DFT results

At the r²SCAN level, In$_3$Al$_2$B$_2$N$_7$ (No. 107) (at 6 GPa) shows a density of states within about 0.4 eV of the Fermi energy of 0.099 states/eV per atom.
According to GGA-PBEsol, Fe$_3$Rh$_2$ (No. 123) has a transverse wave speed c$_T$ in a polycrystalline solid of 3.083 km s⁻¹ and a Debye temperature Θ$_D$ from the average sound velocity of 440.3 K.